Simulation summary

We ran r2SCAN+rVV10 on the reaction N-H* + HfCl4 → N-HfCl3* + HCl at a full inhibitor layer of hexafluoroacetylacetone (enol) (bound by Hhfac + NH2* → C5HO2F6* + NH3; 1.7 per nm²), less one molecule per cell, on amorphous Si₃N₄ film surface with NH₂ and NH site densities of 4.3 and 4.3 nm⁻², respectively (1.16 nm² supercell) (remark: an unconfirmed saddle; one patch of a glass that a learned potential made; the slab has a lower form) and found that its Bader charge of the reacting H atom at the transition state is 0.33 e, its Bader charge of the reacting Hf atom at the transition state is 2.49 e and its Bader charge of the reacting Cl atom at the transition state is -0.32 e.
We ran optB86b-vdW on a stack of α-In2Se3 (fourfold side down), α-In2Se3 (fourfold side up) and α-In2Se3 (fourfold side down) (bottom to top) in AbBcA BcAaB AbBcA stacking (stacking listed bottom to top, anions in uppercase) (remark: not checked against measurements) and found that its spacing between the facing atomic planes of layers 1 and 2 (from the bottom) is 2.851 Å and its spacing between the facing atomic planes of layers 2 and 3 (from the bottom) is 3.086 Å.
When polar orthorhombic (Pca21) Hf0.5Zr0.5O2 with La on 6.25% of the cation sites and compensating vacancies on 1.56% of the O sites ((111) film at +1% biaxial strain, one quasi-random Hf15Zr15La2O63 cell) is calculated with r2SCAN+rVV10, the density is 8.006 g/cm³ and the effective polar phonon frequency is 284 cm-1.
We ran rev-vdW-DF2 on CHCHCHCHCH* formation from adsorbed cyclopentadienyl on W(110) (remark: this method missed its lab check) and found that its activation barrier from the adsorbed reactant is 0.48 eV.
When CaRhSn₂ (space group Cmcm) (structure optimized with r2SCAN, axes chosen so that b > c > a) is calculated with LAK, the ballistic conductance per area (across the (001) plane) is 0.355 ×10¹⁵ S/m², the ballistic conductance per area (across the (100) plane) is 0.438 ×10¹⁵ S/m², the ballistic conductance per area (across the (010) plane) is 0.296 ×10¹⁵ S/m², the ballistic conductance per area (across the (110) plane) is 0.425 ×10¹⁵ S/m², the ballistic conductance per area (across the (101) plane) is 0.424 ×10¹⁵ S/m² and the ballistic conductance per area (across the (011) plane) is 0.355 ×10¹⁵ S/m².
We ran harmonic transition-state theory on rev-vdW-DF2 on RhH(PF₃)* → Rh(PF₃)* + H* on Rh(111) (remark: this method missed its lab check on barriers; a ligand is bound by another atom than usual) and found that its log10 of the forward rate constant in s⁻¹ (200 °C) is 11.4, its log10 of the forward rate constant in s⁻¹ (300 °C) is 11.8 and its log10 of the forward rate constant in s⁻¹ (400 °C) is 12.1.
When a Si atom (in C3H9Si; bonded to 3 C, and to O of the surface) of the adsorbed product of the step O-H* + SiMe3(NMe2) → O-SiMe3* + HNMe2 on O/TiN(111) (1 ML in bulk-continuation N sites, 1/3 of the O present as OH) (coverage = 1.08/nm2) is calculated with PBEsol ΔSCF on r2SCAN+rVV10 geometries (remark: not checked against measurements; an idealized termination; the product may have lower forms; the hole is probably overscreened in this small cell), the core-level Si 2p3/2 binding-energy shift (relative to Si bonded to N and 3 C in gaseous SiMe3(NMe2), after adding the adsorbate-free surface's work function) is -1.19 eV.
When the gas-phase ligand exchange Al(CH3CH(CH3)O)(CH3)2 + SiH3N(CH3)2 → Al(CH3CH(CH3)O)(N(CH3)2)(CH3) + SiH3CH3 is calculated with r2SCAN-D4//ωB97X-D3(BJ) (remark: not checked against measurements), the activation enthalpy at 298 K (from separated reactants, singlet path) is 2.7 kJ/mol.